Ca5Ge3O in Fmmm by TASK => average DOS within approximately ±0.4 eV of the Fermi level 0.516 states/eV per atom
CsCl-type ruthenium monosilicide, substitutional Li on the Ru site, 1 in 16 by DFT (PBEsol) => average DOS within approximately ±0.4 eV of the Fermi level 0.206 states/eV per atom
Ru3Ti2Sc in P4/mmm, neutral vacancy on the Sc sublattice, 54-atom cell by DFT (PBEsol) (remark: doubtful) => average DOS within approximately ±0.4 eV of the Fermi level 0.469 states/eV per atom
SnNi2Ti in Fm-3m, substitutional Ta on the Ti site, 1 in 8 by hybrid DFT (HSE06) => average DOS within approximately ±0.4 eV of the Fermi level 0.357 states/eV per atom
Ti2MgC in R3m, substitutional P on the C site, 1 in 7 by DFT (PBEsol) => average DOS within approximately ±0.4 eV of the Fermi level 0.742 states/eV per atom
Ru7CuAl6 in P4/mmm, Ge substituting for Al (site 2 of 3), 8.33% Ge by HSEsol => average DOS within approximately ±0.4 eV of the Fermi level 0.644 states/eV per atom
InAu2Sr in P6_3/mmc, neutral In-on-Au antisite, 32-atom cell by DFT (r2SCAN) => average DOS within approximately ±0.4 eV of the Fermi level 0.435 states/eV per atom
Nb4Hf2CN5 in P3m1 by r2SCAN+SOC => average DOS within approximately ±0.4 eV of the Fermi level 0.298 states/eV per atom
γ-titanium monoaluminide, substitutional In on the Ti site, 1 in 16 by r2SCAN+SOC => average DOS within approximately ±0.4 eV of the Fermi level 0.759 states/eV per atom
AgTi2 in I4/mmm, substitutional Re on the Ti site, 1 in 18 by hybrid DFT (HSE06) => average DOS within approximately ±0.4 eV of the Fermi level 0.584 states/eV per atom
Al3Co2Mn in P4/mmm, neutral Mn-on-Co antisite, 24-atom cell by AM05 => average DOS within approximately ±0.4 eV of the Fermi level 0.608 states/eV per atom, spin polarization P close to the Fermi level -33.03 %, total magnetic moment per cell 8.413 Bohr magnetons, maximum spin magnetic moment on a single atom 2.026 Bohr magnetons
Rh3Ca4H12 in Im-3m, substitutional F on the H site (1-fold site), 1 in 24 by DFT (PBEsol) (remark: doubtful) => average DOS within approximately ±0.4 eV of the Fermi level 0.144 states/eV per atom